Computed values

formula, space group, case, theory, remark, result
hexagonal ordered ZnS0.75Se0.25, #186, "Sb replacing Se (SbSe), 1 in every 6 substituted", DFT-LDA, doubtful: it includes the strain energy of another functional's geometry, ΔE_sub 2.54 eV
rhombohedral Cs3GaF6 (11-20) surface, #148, 6.7 Å thick film, hybrid DFT (HSE06), -, calculated energy band gap 6.69 eV
monoclinic SrV3O8 (110) surface, #12, 14.0 Å thick film, DFT-LDA, doubtful: the gap is so narrow that the bands may be crossed or inverted, calculated energy band gap 0.05 eV
rhombohedral Ge2Bi2S2Te3, #160, "neutral missing Te atom (VTe) (next to 3 Ge), supercell size: 36 atoms, reference: pure elements", DFT-LDA, doubtful: it includes the strain energy of another functional's geometry, E_form 2.41 eV
Mg3In2SnO8, Cm, "neutral O vacancy (site 6 of 8), 28-atom cell", optB86b-vdW, -, calculated largest spacing between adjacent energy levels near the Fermi level 1.347 eV; calculated occupied-unoccupied gap 1.347 eV
orthorhombic NaHSe, #40, "neutral missing Na atom (VNa), supercell size: 24 atoms, reference: pure elements", DFT (r2SCAN), -, E_form 3.70 eV
tetragonal ordered CsSrAs0.5Sb0.5, #99, "neutral Cs-on-Sr antisite (CsSr), 24-atom simulation cell", TASK, -, M_tot per cell 0.991 μB; largest local magnetic moment (spin contribution) 0.144 μB
Mg6LaIn2, P4/mmm, "Cd substituting for In, 1 in 8", DFT (PBEsol), -, ΔE_sub 0.23 eV
orthorhombic Na2AgCl3 (001) surface, #71, 11.7 Å thick film, DFT (PBEsol), -, surface energy σ 0.31 J/m²
monoclinic Zr8N2O3 (110) surface, #12, 5.5 Å thick film, DFT (r2SCAN), -, average nearest-neighbor distance 2.177 Å; height difference between the highest and lowest nuclei in the film 3.702 Å; closest atom–atom distance 2.147 Å
monoclinic La4Sn2O, #11, "neutral missing O atom (VO), 28-atom simulation cell", DFT (PBEsol), -, average DOS within approximately ±0.4 eV of the Fermi level 0.897 states/eV per atom
RuIr2Co2, -, "(0001)-oriented film, ≈10-Å-thick layer with the outermost Ir substituted by Ag, indices in the ordered crystal's lattice basis", hybrid DFT (HSE06), -, calculated energy band gap 0.00 eV
monoclinic Li2MnI5, #8, "neutral missing I atom (VI) (site 1 of 4), 32-atom simulation cell", PBEsol+DMFT, -, largest long-lived d-shell local moment in the paramagnetic state 4.689 μB; largest equal-time local magnetic moment of any d shell 4.725 μB
Nb3Mn8In, P3m1, "Ta substituting for Nb (next to 1 In, 12 Mn and 3 Nb), 1 in 9", DFT (PBEsol), doubtful, M_tot per cell 1.894 μB
cubic MnRhCoGa, #216, -, DFT (PBEsol), without LO-TO splitting, top zone-centre optical mode 248 cm-1
tetragonal Ti2TaMo3, #99, -, DFT (PBEsol), without LO-TO splitting, top zone-centre optical mode 270 cm-1
Y2ScAlN4, I-4, "neutral Al vacancy, 40-atom cell", DFT-LDA, "doubtful: the moment doesn't fit the electron count, so bands are partly filled on this k-mesh", M_tot per cell 2.846 μB; largest local magnetic moment (spin contribution) 0.270 μB
Ba2CaRuO6, Fm-3m, "(110) surface, 8.8 Å film", hybrid DFT (HSE06), not the ground state, net spin moment 0.20 μB/atom
monoclinic Ta3Nb2VN3, #8, -, DFT (r2SCAN), -, cell volume per atom 12.9 Å³ per atom
tetragonal Ta8Au (110) surface, #139, 6.8 Å thick film, r2SCAN+SOC, -, calculated energy band gap 0.00 eV
tetragonal VPd (110) surface, #123, 3.8 Å thick film, DFT (PBEsol), -, workfunction 4.50 eV
tetragonal Ta5Mo2 (100) surface, #139, 6.4 Å thick film, EAM (force field), -, surface energy σ 2.44 J/m²
VO2(R), -, -, hybrid DFT (HSE06), -, average DOS within approximately ±0.4 eV of the Fermi level 0.029 states/eV per atom; spin polarization near EF 99.92 %; largest local magnetic moment (spin contribution) 0.893 μB
CdZnS2, Pmn21, "(110) surface, 3.4 Å film", rev-vdW-DF2, doubtful: it includes the strain energy of another functional's geometry, surface energy σ 0.41 J/m²